amorphous 1:3:6 indium-gallium-zinc oxide, Ga atom (bonded to 4 O; to 5 O without the defect; 3.36 Å from the defect) at interstitial H (charge -1; as a hydroxyl; nearest metals Zn at 2.5 Å, Zn at 2.6 Å, In at 2.7 Å, In at 2.8 Å and In at 3.1 Å) | r²SCAN (remark: not checked against measurements; a learned potential made the glass; metals trap two of the electrons, and in HSE06 such forms are almost never as stable as charge +1; without the cell's charged background, about 0.2 eV higher per unit of positive charge; with the core hole its sign may differ) | initial-state Ga 1s binding-energy shift (relative to its element's mean in the defect-free film): -0.01 eV | initial-state Ga 1s binding-energy shift (relative to the same atom without the defect): 0.12 eV
amorphous In-Ga oxide (In:Ga = 1:2), O atom (bonded to 2 In and 1 Ga; 2.36 Å from the defect) at interstitial H (charge -1; as a hydroxyl; nearest metals Ga at 2.3 Å, In at 2.5 Å, In at 2.5 Å, In at 2.8 Å and Ga at 3.1 Å) | LAK on r²SCAN geometries (remark: such values missed their lab check; a learned potential made the glass; metals trap two of the electrons, and in HSE06 such forms are almost never as stable as charge +1; includes a lasting rearrangement of the glass) | quadrupole coupling C_Q of ¹⁷O: 4.53 MHz
gas-phase ligand exchange Ni(CH2CHCH2)Cp + Al(C2H5)3 → Ni(C2H5)Cp + Al(CH2CHCH2)(C2H5)2 | transition-state theory with Eckart tunneling on PW6B95-D3(BJ)//ωB97X-D3(BJ) (remark: not checked against measurements; spin-contaminated; another path may be far faster) | log10 of the rate constant in cm³ molecule⁻¹ s⁻¹ (100 °C, high-pressure limit): -26.1 | log10 of the rate constant in cm³ molecule⁻¹ s⁻¹ (200 °C, high-pressure limit): -23.9 | log10 of the rate constant in cm³ molecule⁻¹ s⁻¹ (300 °C, high-pressure limit): -22.5 | log10 of the rate constant in cm³ molecule⁻¹ s⁻¹ (400 °C, high-pressure limit): -21.4
adsorbate-free Cu (111) facet, C atom (bonded to 3 H and N; one of 4 alike) of intact adsorbed SiH2(NMe2)2, coverage 1.14 per nm² | r²SCAN ΔSCF on r²SCAN+rVV10 geometries (remark: not checked against measurements; the hole is probably overscreened in this small cell) | core-level C 1s binding-energy shift (relative to C bonded to 3 H and N in gaseous SiH2(NMe2)2, after adding the adsorbate-free surface's work function): -0.44 eV | final-state (screening) part of the C 1s shift (relative to C bonded to 3 H and N in gaseous SiH2(NMe2)2, after adding the adsorbate-free surface's work function): -1.76 eV
hexagonal lanthanum(III) oxide (P-3m1), defect pair of an O vacancy and an Al-on-La substitution, charge -1, spin 1/2, on the O site with 4 La at a mean 2.39 Å, about Cs symmetry, nucleus: La with 6 O at 2.38 to 2.84 Å, with the most spin, mean of 2 alike | HSE (remark: hardly checked against measurements for such a metal; the orbital term is left out, and may be large; the isotropic part lacks core polarization) | isotropic ¹³⁹La hyperfine coupling a: 72.6 MHz | axial ¹³⁹La hyperfine coupling b (A∥ = a + 2b): 14.0 MHz
amorphous GaZnO_x (Ga/Zn = 1/1), Ga atom (bonded to 4 O; 2.84 Å from the defect) at an O vacancy holding one H (charge +1; as H on metal; the missing O was bonded to 1 Ga and 2 Zn; nearest metals Zn at 1.6 Å, Zn at 1.9 Å, Ga at 2.8 Å, Ga at 3.2 Å and Ga at 3.4 Å) | HSE06 on r²SCAN geometries (remark: such values missed their lab check; a learned potential made the glass; includes a lasting rearrangement of the glass) | quadrupole coupling C_Q of ⁷¹Ga: -19.3 MHz
wurtzite aluminium nitride, Hf-on-Al substitution, charge 0, spin 1/2, about Cs symmetry, nucleus: Al with 4 N at 1.87 to 1.89 Å, 3.26 Å from the atom with the most spin | HSE (remark: the isotropic part lacks core polarization) | principal ²⁷Al hyperfine value (smallest in size): 33.4 MHz | principal ²⁷Al hyperfine value (middle in size): 33.4 MHz | principal ²⁷Al hyperfine value (largest in size): 38.4 MHz
Si at the fcc Al Σ19(331)[1-10] symmetric tilt grain boundary, substituting on the most open Al site, one solute atom per 0.87 nm² | r²SCAN (remark: this method missed its lab check) | segregation energy from a substitutional site in bulk Al (negative if bound): 0.06 eV
acetylacetone (enol) adsorbed on α-cristobalite SiO2(101) with 4.9 Cl per nm², coverage 0.61 per nm², intact | ωB97M-V//r²SCAN+rVV10 (remark: not checked against measurements) | adsorption energy (negative if bound): -0.55 eV
layered hexagonal GaN alloyed with Ca and Ti (16.7% and 16.7% of the cation sublattice, respectively), flat layers imposed, clamped to the wurtzite phase's (0001) plane at 0% biaxial strain, one quasi-random Ga32Ca8Ti8N48 cell | r²SCAN+rVV10 | volume per cation site: 23.06 Å³ | c/a ratio: 1.483 | mean in-plane stress (positive if tensile): -18.1 GPa
an extra Co atom in amorphous SiO2 of low density, charge 0, mean over cells' lowest sites | DD-PBE0 on r²SCAN geometries (remark: not checked against measurements; the glass is a bond-switching model) | solution energy (against a free Co atom): 0.87 eV
Si–N bond cleavage by F⁻ in the silicon nitride cluster model SiF3-N(SiH3)2 in aqueous solution, 4 further explicit waters, etchant at 1 mol/L, associative path | r²SCAN-D4/SMD//B3LYP-D4 (remark: this method missed its lab check; ωB97M-V's Si-N barriers are far below those from measured etch rates) | Gibbs energy barrier at 25 °C (largest rise from the reactants or any minimum reached first): 39.0 kJ/mol | log10 of the Eyring rate per bond in s⁻¹ (25 °C, 1 mol/L of etchant): 6.0
gaseous TiHF, name: fluorohydridotitanium | G0W0@ωB97X-D3(BJ)//ωB97X-D3(BJ) (remark: not checked against measurements) | binding energy of occupied level 7 (counted from the highest, with levels of like energy grouped): 34.8 eV
HfZrO4 (P-1), interstitial Ta, an ordered alloy, in the growth that favours it most, with chemical potentials relative to the elements of 0 eV for Ta | r²SCAN with HSE06 band edges (remark: a lower state may be missing; not checked against measurements) | formation energy with Fermi level at valence band top (charge 0): 5.63 eV | formation energy with Fermi level at valence band top (charge -1): 10.37 eV
hafnium dioxide (HfO2) (Pca21), defect pair of a Si-on-Hf substitution and a Sc-on-Hf substitution, in its lowest form at each charge | HSE (remark: not checked against measurements) | transition level above valence band (-1/-2): 5.02 eV | pressure coefficient of the transition level's height above the valence band (-1/-2): 38 meV/GPa | pressure coefficient of the transition level's depth below the conduction band (-1/-2): -30 meV/GPa
amorphous In-Ga oxide (In:Ga = 1:5), O atom (bonded to 2 Ga; 3.60 Å from the defect) at an O vacancy (charge 0; the missing O was bonded to 1 In and 2 Ga; nearest metals In at 1.4 Å, Ga at 1.5 Å, Ga at 2.5 Å, In at 3.4 Å and Ga at 3.6 Å) | r²SCAN (remark: such values missed their lab check; a learned potential made the glass; the sign means little, as η is near 1) | quadrupole coupling C_Q of ¹⁷O: -4.57 MHz | field-gradient asymmetry η: 0.98
polar orthorhombic (Pca21) ZrO2 with Ba on 6.25% of the cation sites and Ta on 12.5% of the cation sites, stress-free, one quasi-random Zr26Ta4Ba2O64 cell | r²SCAN+rVV10 (remark: not checked against measurements) | Hill bulk modulus: 178 GPa | Hill shear modulus: 94 GPa
ligand stripping of Al(N(CH3)2)2* to the mono-ligated Al(N(CH3)2)* with N(CH3)2* left adsorbed on Al-terminated Ni2Al3(10-11) | harmonic transition-state theory on RPBE//rev-vdW-DF2 | log10 of the forward rate constant in s⁻¹ (200 °C): 6.7 | log10 of the forward rate constant in s⁻¹ (300 °C): 8.0 | log10 of the forward rate constant in s⁻¹ (400 °C): 8.8 | log10 of the backward rate constant in s⁻¹ (300 °C, per site at unit coverages): 5.3
β-trisilicon tetranitride (P63/m), defect pair of a Ti-on-Si substitution and a Mg-on-Si substitution, charge -1, spin 1/2, about C1 symmetry, nucleus: N with 3 Si at 1.74 to 1.76 Å, 2.86 Å from the atom with the most spin | HSE | isotropic ¹⁴N hyperfine coupling a: 5.25 MHz | axial ¹⁴N hyperfine coupling b (A∥ = a + 2b): 4.39 MHz | quadrupole coupling eQVzz/h of ¹⁴N: -1.60 MHz | field-gradient asymmetry η: 0.07 | net spin on the atom (in its Voronoi cell): 0.075 electrons | net s spin on the atom (in its PAW sphere): 0.003 electrons
the reaction SiH3CH3* → CH3* + SiH3* on Si-terminated NbSi2(10-12) precovered with 7.8 CH3 per nm², 1.53 nm² cell | harmonic transition-state theory on rev-vdW-DF2 (remark: this method missed its lab check on clean surfaces' barriers; the surface itself rearranges; the barrier may be far too high, as the path may not begin at the reactant's lowest pose; the layer rearranges into a higher form than its reference, and a lower one may exist; may include a further rebuilding of the surface; only an estimate, as no saddle converged) | log10 of the forward rate constant in s⁻¹ (200 °C): -4.7 | log10 of the forward rate constant in s⁻¹ (300 °C): -2.1 | log10 of the forward rate constant in s⁻¹ (400 °C): -0.4
Ni(CH2CHCH2)2* → Ni(CH2CHCH2)(CH2CHCH)* + H* step on NiSi2(111) with Si termination and 7.8 H per nm² preadsorbed, 1.15 nm² cell | r²SCAN+rVV10//rev-vdW-DF2 (remark: the same calculation in rev-vdW-DF2 missed its lab check on clean surfaces' barriers; the layer rearranges into a higher form than its reference, and a lower one may exist; the barrier may be too high, as the path starts above the reactants' lowest state) | activation barrier from the adsorbed reactant: 1.74 eV
CH3CHI adsorbed on ethylbenzene-precovered Mo(110) (1.7 PhEt/nm²), 1.75 nm² cell, PhEt: ethylbenzene | rev-vdW-DF2 (remark: this method missed its lab check on clean surfaces; an adsorbed state may be short-lived; the search may have missed a lower arrangement of the layer) | formation energy (against CH4(g), HI(g) and H2(g)): 2.44 eV
sinoite (disilicon dinitride oxide), defect pair of an Al-on-Si substitution and an Al-on-Si substitution, in its lowest form at each charge | DD-r²SCAN (remark: not checked against measurements) | transition level above valence band (0/-1): 1.60 eV | pressure coefficient of the transition level's height above the valence band (0/-1): 11 meV/GPa | pressure coefficient of the transition level's depth below the conduction band (0/-1): 52 meV/GPa
reaction Ni(tmeda)Cl* + Al(CH3)2Cl2* → Ni(tmeda)(CH3)Cl* + Al(CH3)Cl2* on Al-terminated NiAl(100), tmeda: tetramethylethylenediamine | RPBE//rev-vdW-DF2 (remark: this method puts whole depositions too far uphill; a bond is so stretched that an adsorbate may be little more than its pieces) | reaction energy (each species adsorbed separately): 0.18 eV